Simulation summary

## Sb<sub>2</sub>SeTe<sub>2</sub> (space group Pnma, #62), neutral antimony-on-selenium antisite, pure-element reservoirs, 40-atom supercell
PBEsol results
formation energy: 1.4 eV

## MnNi5P (space group P4/mmm), neutral P-on-Mn antisite, 28-atom cell, from the pure elements
r²SCAN results
formation energy: -0.2 eV

## CsP<sub>2</sub>H<sub>3</sub>O<sub>6</sub> (space group P-1, #2), neutral vacant oxygen site (site 2 of 6), pure-element reservoirs, 24-atom supercell
WC results
remark: doubtful: it includes the strain energy of another functional's geometry
formation energy: 3.6 eV

## NbW<sub>3</sub> (space group Fm-3m, #225), neutral vacant tungsten site (next to 4 Nb and 4 W), supercell size: 32 atoms, chemical potential limit: W-rich
PBEsol results
formation energy: 3.8 eV

## PdZn<sub>2</sub>F<sub>6</sub> (space group P-31m, #162), neutral xenon interstitial, pure-element reservoirs, 27-atom supercell
r2SCAN+SOC results
remark: doubtful: it includes the strain energy of another functional's geometry
formation energy: 2.6 eV

## Zr<sub>2</sub>In (space group P6<sub>3</sub>/mmc, #194), neutral vacant zirconium site (14-fold site), supercell size: 36 atoms, chemical potential limit: Zr-rich
PBEsol results
formation energy: 1.9 eV

## Mg<sub>3</sub>Pd (space group P6<sub>3</sub>cm, #185), neutral vacant magnesium site (site 2 of 4), supercell size: 24 atoms, chemical potential limit: Pd-rich
r2SCAN+SOC results
remark: doubtful: it includes the strain energy of another functional's geometry
formation energy: 0.5 eV

## Ti<sub>8</sub>CN<sub>3</sub> (space group P-4m2, #115), neutral vacant titanium site (site 3 of 4), pure-element reservoirs, 24-atom supercell
r²SCAN results
formation energy: 4.6 eV

## Ag4Cu (space group I4/mmm), neutral Cu-on-Ag antisite (next to 8 Ag and 4 Cu), 25-atom cell, Cu-rich
rev-vdW-DF2 results
remark: doubtful: it includes the strain energy of another functional's geometry
formation energy: 0.2 eV

## Hf2Ni9Sn (space group P4/mmm), neutral Ni vacancy (site 1 of 4), 48-atom cell, from the pure elements
SevenNet-0 (machine-learned potential) results
formation energy: 0.8 eV

## Au<sub>5</sub>Cu<sub>4</sub>Al (space group P4/mmm, #123), neutral vacant copper site (next to 8 Au and 6 Cu), pure-element reservoirs, 40-atom supercell
r²SCAN results
formation energy: 0.5 eV

## Cu<sub>3</sub>NbSe<sub>3</sub>Te (space group R3m, #160), neutral selenium-on-tellurium antisite, pure-element reservoirs, 32-atom supercell
r²SCAN results
formation energy: -0.5 eV